Calculated properties

Ba2PdUO6 (C2/m) by r2SCAN -> electrons per atom (filled shells, U 5f) 2.5, band centre from the valence band top (filled shells, U 5f) -2.69 eV, electrons per atom (filled shells, O 2p) 4.8, band centre from the valence band top (filled shells, O 2p) -3.04 eV
ZrHfMg<sub>2</sub>N<sub>4</sub> (P2/m) by r2SCAN -> nearest neighbours (Hf–N) 2.20 Å, nearest neighbours (Zr–N) 2.22 Å, nearest neighbours (Mg–N) 2.28 Å
CuGd<sub>2</sub>RbSeS<sub>3</sub> (Cmcm) by r2SCAN shifted to the HSE06 gap -> refractive index at 589 nm (along a) 2.62, refractive index at 589 nm (along b) 2.52, refractive index at 589 nm (along c) 2.77
Y<sub>2</sub>LaSrSe<sub>4</sub> (P2/m) by r2SCAN+rVV10 -> states at the Fermi level per eV per atom of its element (Sr 4d) 0.31, states at the Fermi level per eV per atom of its element (La 5d) 0.85, states at the Fermi level per eV per atom of its element (La 4f) 0.23, states at the Fermi level per eV per atom of its element (Y 4d) 0.84, states at the Fermi level per eV per atom of its element (Se 4p) 0.064
Fe<sub>2</sub>SbS<sub>3</sub> (Pm) by r2SCAN -> largest spin moment within a sphere 1.47 μB
Nb<sub>2</sub>ZrSi (Cmcm) by r2SCAN -> colour CIELAB (L*) 79, colour CIELAB (a*) -2, colour CIELAB (b*) 7, colour CIELAB (C*) 7
V<sub>5</sub>Ge (Cmmm) by r2SCAN -> shear modulus 73.2 GPa, Young's modulus 194 GPa, Poisson ratio 0.33, density 6.77 g/cm³, hydrostatic bulk modulus 186 GPa, universal anisotropy index 0.35
Ba2CuTaS6 (P-3m1) by r2SCAN -> sizes of spin moments (with spin-orbit coupling, Cu) 0.34 μB
SnIr3Te5 (P2/m) by r2SCAN -> calculated band gap 0.00 eV
In2Te3 (P61) by r2SCAN+rVV10 -> electron mass (in the ab plane) 0.53 m_e, electron mass (along c) 1.7 m_e [lab value: In2Te3 (F-43m): electron mass 0.7 m_e (300 K); In2Te3 (α, cubic, F-43m): electron mass 0.7 m_e]
BaLi<sub>2</sub>GeS<sub>4</sub> (I-42m) by r2SCAN -> band centre from the valence band top (filled shells, S 3p) -1.66 eV
ZnBi<sub>2</sub>Cs<sub>2</sub>Se<sub>5</sub> (Pnma) by r2SCAN+rVV10 -> energy above hull 0.0 meV/atom, cohesive energy 3.11 eV/atom, density 5.83 g/cm³, formation energy with spin-orbit coupling -0.862 eV/atom
Pd<sub>3</sub>Ca (Pm-3m) by r2SCAN -> interband ε2 (3 eV) 12, interband ε2 (5 eV) 5.8
C<sub>16</sub>H<sub>16</sub> (P-4n2) by r2SCAN+rVV10 -> electron mass (in the ab plane) 1.3 m_e, electron mass (along c) 1.2 m_e
IrNi<sub>2</sub>Ta (Cmcm) by r2SCAN -> elastic constant (C44) 85.7 GPa, elastic constant (C55) 84.0 GPa, elastic constant (C66) 123 GPa
MnCa<sub>5</sub>Cl<sub>12</sub> (C2/m) by r2SCAN+U+rVV10 -> nearest neighbours (Mn–Cl) 2.58 Å, nearest neighbours (Ca–Cl) 2.71 Å